DFT results

monoclinic RbYMnWO6 (001) surface [P2_1] by r²SCAN+U → ionization energy 2.22 eV
Hf3Ge [P42/n] by r²SCAN → lowest energy change on exchanging the positions of two dissimilar atoms 3.27 eV
hexagonal LaNiCd [P-62m] by r²SCAN → E_f -0.32 eV atom⁻¹
triclinic Y7Al24VO48 [P1] by r²SCAN → shear modulus μ 88 GPa, Young's modulus 224 GPa
rhombohedral Zr3Pt4 [R-3] by r²SCAN → mass density 13.76 g/cm³, E_hull (compound itself excluded from the hull) 33 meV per atom, crystal binding energy relative to isolated atoms 6.83 eV atom⁻¹, electronic DOS g(EF) 0.49 per eV per atom
monoclinic BaSiP2 [C2/c] by r²SCAN → shear modulus μ 34 GPa, Young's modulus 84 GPa
monoclinic La2FeGaO6 (010) surface [P2_1/c] by r²SCAN+U → surface energy 1.30 J/m²
LiScSi2O6 clinopyroxene [C2/c] by r²SCAN → shear modulus μ 66 GPa, Young's modulus 166 GPa